Simulation summary

At the r2SCAN+rVV10 level, a surface Pt atom (bonded to 9 Pt, and to Si of the adsorbate; 0.2 Å above the adsorbate-free surface's top heavy atom) beside the adsorbed product of the step SiCl4 → SiCl3* + Cl* on bare Pt(111) (coverage 0.94 per nm²) (remark: the program warned about the relaxation's electronic state; the product may have lower forms) shows a length of the shortest platinum–platinum bond of 2.71 Å, a Pt-Pt bond length (max) of 2.89 Å and a bond length between surface Pt and adsorbate Si of 2.25 Å.